Task: estimate the r²SCAN result for a neutral Ta vacancy in Ta6S (P-1) (site 2i at 0.0 0.37 0.29, Ta-rich).
Answer: defect formation energy 2.9 eV